DFT results

Sn2In2Te3 (#166) by r2SCAN+rVV10 -> average volume per atom 31 Å³/atom
BiSn16Be8Mg8P31 (#1) by r2SCANh -> average volume per atom 22 Å³/atom